{"formula": "amorphous Ga-Zn oxide (Ga:Zn = 5:1)", "case": "O atom (bonded to 3 Ga; 3.61 Å from the defect) at an O vacancy (charge 0; the missing O was bonded to 3 Ga; nearest metals Ga at 1.4 Å, Ga at 1.6 Å, Ga at 2.0 Å, Ga at 2.8 Å and Zn at 3.1 Å)", "xc": "r2SCAN", "remark": "not checked against measurements; a learned potential made the glass; with the core hole its sign may differ", "initial-state O 1s core-level binding energy shift relative to the O average in the defect-free film [eV]": -0.07, "O 1s binding energy shift in the initial-state approximation, relative to the same atom without the defect [eV]": 0.03}
{"formula": "Si(110), with one F on each top Si atom", "case": "etch step (*Si)(*SiF)2SiF + H(g) → Si-H-Si, with the radical bridging the two atoms whose bond has parted (H• breaking the Si-Si chain bond), 1.25 nm² cell", "xc": "r2SCAN+rVV10", "Δμ per cell along the outward normal (final minus initial surface, any gaseous product removed) [e Å]": 0.11}
{"formula": "Mo((CH3)3CN)2(N(CH3)2)2* → Mo((CH3)3CN)2(N(CH3)2)* + N(CH3)2* on Mo(110) at an Zn precoverage of 14.3 nm⁻²", "case": "supercell area of 1.75 nm²", "xc": "optB88-vdW//rev-vdW-DF2", "remark": "the same calculation in rev-vdW-DF2 missed its lab check on clean surfaces' barriers; DFT didn't follow the whole path", "ETS − EIS, with the adsorbed reactant as initial state [eV]": 0.70, "ETS relative to the gas-phase reactant [eV]": -0.74}
{"formula": "zincblende ZnS", "case": "point defect S_{Zn}, total magnetic moment 1 μB for q = +1 and 0 μB for q = 0", "xc": "DD-r2SCAN", "transition level ε(0/+) measured from the VBM [eV]": 0.90, "transition level ε(0/+) measured down from the CBM [eV]": 3.04}
{"formula": "monoclinic ZrO2", "sg": "#14", "case": "Mg_{Zr}–Nb_{Zr} pair, charge -2, spin 1/2, about C1 symmetry, nucleus: O with 1 Nb at 2.01 Å and 2 Zr at 2.09 to 2.14 Å, 2.01 Å from the atom with the most spin", "xc": "r2SCAN on HSE06 geometries", "remark": "in a test radical the isotropic part was over 25% off the all-electron value", "a_iso(¹⁷O) [MHz]": 0.37, "¹⁷O dipolar hyperfine coupling T (A∥ = a_iso + 2T) [MHz]": -3.05}
{"formula": "clean Au(111)", "case": "Ti atom (in Cl3Ti; bonded to 3 Cl, and to 3 Au of the surface) of the adsorbed product of the step TiCl4 → TiCl3* + Cl*, adsorbate coverage of 0.86 per nm²", "xc": "r2SCAN ΔSCF on r2SCAN+rVV10 geometries", "remark": "its lab check passed, but had no case like this; the real surface's full reconstruction is left out; its calibration, in a metal, may not carry over; the product may have lower forms; less sure for a transition metal in a compound", "EB(Ti 2p3/2) (EF = 0, calibrated to one experimental line) [eV]": 455.63}
{"formula": "clean monoclinic HfO2(-111) surface", "case": "intact adsorbed AlCl3, adsorbate coverage of 0.76 per nm²", "xc": "r2SCAN on r2SCAN+rVV10 geometries", "ΔE_vac (adsorbate-covered minus adsorbate-free surface) [eV]": 0.71}
{"formula": "Rh(acac)3* → Rh(CH3C(O)CHC(CH2)O)(acac)2* + H* step on rhodium (211) bearing 5.6 adsorbed CO per nm²", "case": "1.78 nm² cell, acac: acetylacetonate", "xc": "harmonic transition-state theory on RPBE//rev-vdW-DF2", "remark": "any barrier to entering the layer is left out; may be too fast, as any rise to the separated fragments isn't counted", "decadic logarithm of the reactive sticking coefficient at 300 °C in the absence of blocking by the layer": -29.2}
{"formula": "prereaction complex for the ligand exchange SiH3I(g) + AlH3(g) → SiH4(g) + AlH2I(g)", "case": "in the singlet electronic state", "xc": "PW6B95-D3(BJ)//ωB97X-D3(BJ)", "remark": "not checked against measurements", "relative enthalpy ΔH at 298 K (isolated reactants taken as zero) [kJ mol⁻¹]": -37.3}
{"formula": "gas-phase reaction W(CO)5(NH3) → W(CO)5 + NH3", "xc": "a collision-limit estimate on r2SCAN-D4//PBE0-D3(BJ)", "remark": "not checked against measurements", "common logarithm of an upper bound on the high-pressure-limit rate constant in s⁻¹ at 200 °C": 1.8, "common logarithm of an upper bound on the high-pressure-limit rate constant in s⁻¹ at 300 °C": 4.5, "common logarithm of an upper bound on the high-pressure-limit rate constant in s⁻¹ at 400 °C": 6.4}
{"formula": "short-circuited W(110)/Pca2_1-Hf0.5Zr0.5O2(001)/W(110) heterostructure", "case": "8 cation planes thick, ordered alloy, bcc W strained to fit the film, abrupt single-domain model, polarization counted from cubic fluorite, with Mg in place of all the outermost cations and 1 O removed for each outermost cation at its top interface, polarized away from the top interface", "xc": "LDA on r2SCAN+rVV10 geometries", "remark": "the same calculation in HSE06 missed its lab check; the film became distorted at an interface", "n-type Schottky barrier with polarisation pointing away from the interface [eV]": 2.28, "electron barrier Φe at the interface with positive bound polarization charge [eV]": 1.59, "hole barrier Φh at the interface with negative bound polarization charge [eV]": 1.73, "hole barrier Φh at the interface with positive bound polarization charge [eV]": 2.43}
{"formula": "elementary step Al(C2H5)2F* → Al(C2H5)2* + F* at the Al/Ru-terminated (110) surface of RuAl", "xc": "r2SCAN+rVV10//rev-vdW-DF2", "remark": "the same calculation in rev-vdW-DF2 missed its lab check; the slab's lower magnetic state isn't used; the top lies below the separated reactants or products", "ETS − EIS, with the adsorbed reactant as initial state [eV]": 0.44, "ETS relative to the gas-phase reactant [eV]": -1.92}